Computed values

Within r²SCAN-D4//ωB97X-D3(BJ), the gas-phase ion-pair formation e⁻ + ZrCpF → ZrF⁺ + Cp⁻ + e⁻ (remark: not checked against measurements) is found to have a thermochemical threshold at 0 K of 9.62 eV.
the gas-phase dissociative ionization e⁻ + SnH2(vinyl) → SnH2⁺ (as loosely held pieces) + C2H3 + 2 e⁻ was studied in r²SCAN-D4//ωB97X-D3(BJ) (remark: not checked against measurements), where its thermochemical threshold at 0 K equals 9.86 eV.
Within B2GP-PLYP-D3(BJ)//ωB97X-D3(BJ), the gas-phase dissociative ionization e⁻ + HfCl2(OiPr) → HfCl(OiPr) + Cl⁺ + 2 e⁻ (remark: not checked against measurements; the spin-orbit correction may lower a closed shell slightly too much) is found to have a thermochemical threshold at 0 K of 17.99 eV.
Within PBE0-D3(BJ)//ωB97X-D3(BJ), the gas-phase ion-pair formation e⁻ + ZnEt(NMe2) → ZnEt⁺ + NMe2⁻ + e⁻ (remark: not checked against measurements) is found to have a thermochemical threshold at 0 K of 9.33 eV.
Within CCSD(T)//ωB97X-D3(BJ), the gas-phase dissociative electron attachment e⁻ + InCl2(NMe2) → InCl(NMe2) + Cl⁻ (remark: not checked against measurements) is found to have a thermochemical threshold at 0 K of 0.23 eV.
Within ωB97M-V//ωB97X-D3(BJ), the gas-phase dissociative ionization e⁻ + HfH(NMe2)2 → HfH(NMe2) + NMe2⁺ + 2 e⁻ (remark: not checked against measurements; the spin-orbit correction may lower a closed shell slightly too much; a ground state's spin is unsure; the ion is taken intact, though it has a lower isomer) is found to have a thermochemical threshold at 0 K of 12.75 eV.
the gas-phase electron-impact dissociative ionization WO2(OH)2 + e⁻ → O⁺ + WO(OH)2 + 2e⁻ was studied in CCSD(T)//ωB97X-D3(BJ) (remark: not checked against measurements), where its thermochemical threshold at 0 K equals 20.48 eV.
Within CCSD(T)//ωB97X-D3(BJ), the gas-phase dissociative ionization e⁻ + AsMe2(NHMe) → AsMe2⁺ + NHMe + 2 e⁻ (remark: not checked against measurements) is found to have a thermochemical threshold at 0 K of 10.58 eV.
Within PBE0-D3(BJ)//ωB97X-D3(BJ), the gas-phase dissociative electron attachment e⁻ + 1-C4H8 → CH3CHCHCH2 + H⁻ (parent molecule: 1-butene) (remark: not checked against measurements) is found to have a thermochemical threshold at 0 K of 2.76 eV.
the gas-phase electron-impact dissociative ionization e + MnBr(CO) → MnBr⁺ + CO + 2e was studied in ωB97M-V//ωB97X-D3(BJ) (remark: not checked against measurements), where its thermochemical threshold at 0 K equals 8.27 eV.
Within PBE0-D3(BJ)//ωB97X-D3(BJ), the reaction MnOBr<sub>2</sub>(g) + e⁻ → MnOBr⁺(g, rearranged) + Br⁻(g) + e⁻ (remark: not checked against measurements) is found to have a thermochemical threshold at 0 K of 8.56 eV.
Within r²SCAN-D4//ωB97X-D3(BJ), the gas-phase dissociative electron attachment e⁻ + c-C4H2F6 → C4H2F5 (SMILES F[C]1CC(F)(F)C1(F)F) + F⁻ (parent molecule: 1,1,2,2,3,3-hexafluorocyclobutane) (remark: not checked against measurements) is found to have a thermochemical threshold at 0 K of 1.60 eV.
Within PBE0-D3(BJ)//ωB97X-D3(BJ), the gas-phase dissociative ionization e⁻ + CuCl(NCMe) → Cu(NCMe) + Cl⁺ + 2 e⁻ (NCMe: acetonitrile) (remark: not checked against measurements) is found to have a thermochemical threshold at 0 K of 18.02 eV.
the gas-phase DI channel e⁻ + POF<sub>3</sub> → 2e⁻ + POF<sub>2</sub>⁺ + F was studied in PBE0-D3(BJ)//ωB97X-D3(BJ) (remark: not checked against measurements), where its thermochemical threshold at 0 K equals 16.01 eV.
Within ωB97M-V//ωB97X-D3(BJ), the gas-phase dissociative electron attachment e⁻ + SbH2(NEtMe) → SbH(NEtMe)⁻ + H (remark: not checked against measurements) is found to have a thermochemical threshold at 0 K of 1.47 eV.
the gas-phase ion-pair formation e⁻ + Mn(MeCp)(CO) → Mn(MeCp)⁻ + CO⁺ + e⁻ was studied in r²SCAN-D4//ωB97X-D3(BJ) (remark: not checked against measurements), where its thermochemical threshold at 0 K equals 14.64 eV.